beta-antimony tetroxide (C2/c) / r²SCAN / shortest distance from Sb to another atom 1.971 Å